TASK predicts that a missing nitrogen atom with 2 added hydrogen atoms near the Al₀.₂₅Ga₀.₇₅N(0001)/Al₂O₃ interface (1.5 Å deep in Al₀.₂₅Ga₀.₇₅N, interface 1, Ga-face (0001) Al₀.₂₅Ga₀.₇₅N/Al₂O₃) (remark: one site in one model; the same calculation in HSE06 missed its lab check) has a trap energy E_T − E_V for the +1/-1 transition, with respect to the Al₀.₂₅Ga₀.₇₅N valence band of 2.63 eV.
HSE predicts that an N dangling bond + H, backed by two Si, near the interface of Si₃N₄ on polar Al₀.₂₅Ga₀.₇₅N faces (a-Si₃N₄, 2.8 Å from interface 1 on metal-polar Al₀.₂₅Ga₀.₇₅N(0001)) (remark: one site in one model; a metastable level; the glass itself may hold the carrier; a lower structure may be missing; the carrier is trapped on other atoms nearby; this method missed its lab check) has a trap energy E_T − E_V for the +1/0 transition, with respect to the Al₀.₂₅Ga₀.₇₅N valence band of 0.76 eV.
TASK predicts that an O vacancy near the SiO₂/polar-Al₀.₂₅Ga₀.₇₅N interfaces (d = 4.4 Å into a-SiO₂ from the metal-polar (0001) Al₀.₂₅Ga₀.₇₅N interface (#1), 2 Si nearest neighbours) (remark: one site in one model; includes a wider rearrangement of the stack; not converged with the cell's size; the same calculation in HSE06 missed its lab check) has a trap energy E_T − E_V for the +2/+1 transition, with respect to the Al₀.₂₅Ga₀.₇₅N valence band of 1.96 eV and a trap energy E_T − E_V for the +1/0 transition, with respect to the Al₀.₂₅Ga₀.₇₅N valence band of 2.78 eV.
HSE gives near-interface Ga vacancy in a pseudomorphic Al₀.₂₅Ga₀.₇₅N/GaN(0001) heterostructure (depth 3.6 Å in GaN, interface 1 = Ga-polar (0001) GaN meeting Al₀.₂₅Ga₀.₇₅N, 4 N nearest neighbours) (remark: one site in one model; this method missed its lab check) a trap energy E_T − E_V for the -1/-2 transition, with respect to the Al₀.₂₅Ga₀.₇₅N valence band of 2.06 eV, an E_c − E(-1/-2), Al₀.₂₅Ga₀.₇₅N of 1.65 eV, a trap energy E_T − E_V for the -2/-3 transition, with respect to the GaN valence band of 2.22 eV, an E_c − E(-2/-3), GaN of 0.99 eV, a trap energy E_T − E_V for the -2/-3 transition, with respect to the Al₀.₂₅Ga₀.₇₅N valence band of 2.46 eV and an E_c − E(-2/-3), Al₀.₂₅Ga₀.₇₅N of 1.25 eV.